Computed values

Formula & Symmetry & Functional & Effective mass of electrons [m0] \\
\hline
melilite-type Ba$_{2}$MnGe$_{2}$O$_{7}$ & - & r2SCAN+U & 0.44 \\
tetragonal Li$_{2}$MgZrO$_{4}$ & I$\bar{4}$m2 & r²SCAN & 0.65 \\
cubic Rb$_{2}$GaCrF$_{6}$ & Fm$\bar{3}$m & r2SCAN+U & 11.00 \\
tetragonal Na$_{2}$SnTeS$_{4}$ & I$\bar{4}$ & r2SCAN+rVV10 & 0.68 \\
C10H9AgF3N3O3S & P-1 & r2SCAN+rVV10 & 4.40 \\
monoclinic K$_{6}$Tl$_{2}$Sb$_{3}$ & C2/c & r2SCAN+rVV10 & 1.70 \\
Sc4Ti3O12 & P-1 & r²SCAN & 8.40 \\
tetragonal EuGeN$_{2}$ & I$\bar{4}$2d & r²SCAN & 0.32 \\